Calculations on Gd$_{2}$BiO$_{2}$ [I4/mmm, #139] with r2SCAN+rVV10 yield a net magnetic moment μ of 0.0 Bohr magnetons per atom.

Calculations on the (102) surface of Tl5Bi3O [I4/mcm] with r2SCAN+rVV10 (remark: perhaps lowered by a distortion) yield a surface energy of 0.3 J/m^2.

Calculations on Mg$_{4}$Zn$_{7}$O$_{11}$ [R$\bar{3}$m, #166] with HSE06 yield a calculated minimum vertical gap between the valence and conduction bands of 3.83 eV.

With r²SCAN, we obtain for Sc$_{2}$ZrRe$_{5}$ [R$\bar{3}$m, #166] a net magnetic moment μ of 0.0 Bohr magnetons per atom.

With r²SCAN, we obtain for Al$_{5}$GeP$_{4}$ [R3m, #160] a density of 2.60 g/cm³, an energy relative to competing phases of 56 meV per atom, a cohesive energy E$_{c}$ of 4.08 eV atom⁻¹ and a Fermi-level density of states of 0.13 per eV per atom.

Calculations on Sr$_{3}$Hf$_{2}$O$_{7}$ [Ccce, #68] with r²SCAN yield a density of 6.96 g/cm³, an energy relative to competing phases of 11 meV per atom and a cohesive energy E$_{c}$ of 6.69 eV atom⁻¹.

With r²SCAN, we obtain for ordered Ge$_{0.5}$Si$_{0.5}$ [R$\bar{3}$m, #166] a shear modulus of 63 GPa and a Young modulus of 151 GPa.

Calculations on La2ZrTe4Se [Pnma] with r2SCAN+rVV10 yield a shear modulus of 33 GPa and a Young modulus of 83 GPa.